DFT results

formula  case  theory  remark  result
the aqueous cleavage of the Si-N bond of Si(CH3)3-NHSiH3 (a cluster model of SiCN) by HF with H3PO4  3 further explicit waters, etchant at 1 mol/L, its parts already together, direct path with no adduct  ωB97M-V/C-PCM//B3LYP-D4  this method missed its lab check; a lower path may exist; ωB97M-V's Si-N barriers are far below those from measured etch rates  Gibbs free energy barrier at 25 °C (largest rise from the reactants or any preceding minimum) 51.4 kJ mol⁻¹; log10 k (Eyring, per bond, k in s⁻¹, 25 °C, 1 M preassociated etchant) 3.8
oxygen-vacancy–nitrogen complex near the interface of an amorphous HfO$_{2}$ film on amorphous Al$_{2}$O$_{3}$  z = 0.1 Å into amorphous Al$_{2}$O$_{3}$, with z = 0 at interface 1  HSE06  one site in one model  net magnetic moment (spin only) in charge state -1 0.00 μ_B; nearest-neighbor distance of the N atom, to Al, charge state -1 1.812 Å; IAO atomic charge of N for the defect in charge state -1 -1.02 e